Computed values

r2SCAN gives Hf4Ta2TlB8Bi (Imm2) a weighted surface energy of the Wulff shape of 0.67 J/m2, a dominant facet family's share of the equilibrium crystal shape (ECS) area of 80 %, a flatness of the minimum-surface-energy crystal shape of 7.1, an elongation of the crystal's equilibrium form of 1.11, a particle sphericity from the Wulff construction of 0.51 and a formation energy of a 5-nanometer particle of -0.631 eV/atom. r2SCAN+rVV10 gives Cs3IrSn12 (Fm-3) a weighted surface energy of the Wulff shape of 0.18 J/m2, a flatness of the minimum-surface-energy crystal shape of 1, an elongation of the crystal's equilibrium form of 1, a particle sphericity from the Wulff construction of 0.94 and a formation energy of a 5-nanometer particle of -0.088 eV/atom. r2SCAN gives Ba7Ru8O32 (P1) a weighted surface energy of the Wulff shape of 0.28 J/m2, a dominant facet family's share of the equilibrium crystal shape (ECS) area of 28 %, a flatness of the minimum-surface-energy crystal shape of 1.25, an elongation of the crystal's equilibrium form of 1.31, a particle sphericity from the Wulff construction of 0.87 and a formation energy of a 5-nanometer particle of -1.637 eV/atom. r2SCAN+rVV10 gives Rb2CuAl4Si2 (I4/mmm) a weighted surface energy of the Wulff shape of 0.27 J/m2, a dominant facet family's share of the equilibrium crystal shape (ECS) area of 77 %, a flatness of the minimum-surface-energy crystal shape of 5.95, an elongation of the crystal's equilibrium form of 1, a particle sphericity from the Wulff construction of 0.56 and a formation energy of a 5-nanometer particle of -0.058 eV/atom.